Calculated properties

crystal  space group  method  result
Sr2PmPaS6  P21/c, no. 14  r2SCAN+rVV10  electron mass (along a) 35 m_e
K2ScCrS4  P2/m, no. 10  r2SCAN meta-GGA  electron mass (along b) 0.72 m_e; electron mass (at 20° from the normal to the bc plane) 1.3 m_e; electron mass (at 13° from [10−1]) 4.0 m_e
C17H17N3O4  P1  r2SCAN+rVV10  electron mass (at 8° from b) 3.9 m_e; electron mass (at 6° from a) 5.5 m_e; electron mass (at 5° from the normal to the ab plane) 19 m_e
(N2H5)(H2PO4)  P212121, no. 19  r2SCAN+rVV10  electron mass (along c) 0.55 m_e; electron mass (along a) 0.63 m_e; electron mass (along b) 1.4 m_e
Rb2TcBr5Cl  I4mm  r2SCAN+rVV10  electron mass (in the ab plane) 2.6 m_e; electron mass (along c) 1.4 m_e
KTiI3  P1, no. 1  r2SCAN+U+rVV10  electron mass (along a) 18 m_e
Ag6BrF7  R3, no. 146  r2SCAN meta-GGA  electron mass (in the ab plane) 2.8 m_e; electron mass (along c) 33 m_e
Ca2MgPoO6  P21/c, no. 14  r2SCAN meta-GGA  electron mass (along b) 0.66 m_e; electron mass (at 3° from the normal to the ab plane) 0.83 m_e; electron mass (at 3° from a) 0.93 m_e
In2SiS3  P-1, no. 2  r2SCAN+rVV10  electron mass (at 7° from [11−1]) 0.33 m_e; electron mass (at 16° from [1−10]) 0.50 m_e; electron mass (at 8° from [111]) 1.3 m_e
RbNa2ZrF8  P2/m, no. 10  r2SCAN meta-GGA  electron mass (at 5° from the normal to the ab plane) 18 m_e; electron mass (at 5° from a) 48 m_e
CoPO4  Pnma  r2SCAN+U  electron mass (along c) 8.6 m_e; electron mass (along b) 18 m_e; electron mass (along a) 35 m_e
Cs3BiCl6  C2/c, no. 15  r2SCAN+rVV10  electron mass (along b) 0.69 m_e; electron mass (along c) 1.0 m_e; electron mass (normal to the bc plane) 13 m_e
VHBrCl6  P1, no. 1  r2SCAN+rVV10  electron mass (at 6° from c) 5.6 m_e; electron mass (at 11° from a) 24 m_e
Sc2CF2  P-3m1  r2SCAN+rVV10  electron mass (in the ab plane) 0.52 m_e; electron mass (along c) 1.5 m_e
Mn3OF8  P-1, no. 2  r2SCAN+U  electron mass (at 4° from [1−10]) 2.0 m_e; electron mass (at 19° from [110]) 9.2 m_e; electron mass (at 19° from the normal to the ab plane) 34 m_e
TlSr3RhO6  R-3c, no. 167  r2SCAN meta-GGA  electron mass (in the ab plane) 0.62 m_e; electron mass (along c) 0.55 m_e
Li3PtIn3O8  R-3m, no. 166  r2SCAN meta-GGA  electron mass (in the ab plane) 0.49 m_e; electron mass (along c) 0.63 m_e
Ca2MnHfO6  P21/c, no. 14  r2SCAN+U  electron mass (along a) 0.59 m_e; electron mass (along b) 0.63 m_e; electron mass (normal to the ab plane) 3.2 m_e
KPbAsF6  P3, no. 143  r2SCAN+rVV10  electron mass (in the ab plane) 1.5 m_e; electron mass (along c) 0.92 m_e
C14H6CuN7  C2221, no. 20  r2SCAN+rVV10  electron mass (along a) 1.6 m_e; electron mass (along c) 2.3 m_e
Ag2MgNpS4  P2/m, no. 10  r2SCAN meta-GGA  electron mass (along b) 2.6 m_e; electron mass (at 6° from [10−1]) 6.7 m_e; electron mass (at 7° from [101]) 12 m_e
K2UCl6  P-1, no. 2  r2SCAN+U  electron mass (at 10° from [1−10]) 12 m_e
HoBi2O4I  P4/mmm, no. 123  r2SCAN meta-GGA  electron mass (in the ab plane) 0.19 m_e; electron mass (along c) 0.47 m_e
NaBaP  P-62m, no. 189  r2SCAN+rVV10  electron mass (in the ab plane) 0.76 m_e; electron mass (along c) 0.24 m_e
RbLiPb2Br6  R3, no. 146  r2SCAN+rVV10  electron mass (in the ab plane) 0.95 m_e; electron mass (along c) 0.60 m_e
C11H6N2O  P21/c, no. 14  r2SCAN+rVV10  electron mass (along b) 1.5 m_e; electron mass (along a) 14 m_e
C7H8Br3N  P21/c, no. 14  r2SCAN+rVV10  electron mass (at 13° from the normal to the ab plane) 5.3 m_e; electron mass (along b) 12 m_e; electron mass (at 13° from a) 16 m_e
BaTi6O13  P-1  r2SCAN meta-GGA  electron mass (at 8° from b) 3.3 m_e; electron mass (at 27° from the normal to the bc plane) 6.8 m_e; electron mass (at 18° from the normal to the ab plane) 14 m_e
RbMg2Zn2P3  R-3m, no. 166  r2SCAN meta-GGA  electron mass (in the ab plane) 0.096 m_e; electron mass (along c) 0.54 m_e
Cu3AuS2  R-3m, no. 166  r2SCAN meta-GGA  electron mass (in the ab plane) 0.29 m_e; electron mass (along c) 0.28 m_e
Na2CrZr2Se6  C2/m  r2SCAN meta-GGA  electron mass (along b) 0.66 m_e; electron mass (normal to the bc plane) 1.1 m_e; electron mass (along c) 3.5 m_e
BaCuTaSe4  P21/m, no. 11  r2SCAN+rVV10  electron mass (at 12° from a) 0.65 m_e; electron mass (along b) 1.9 m_e; electron mass (at 12° from the normal to the ab plane) 4.0 m_e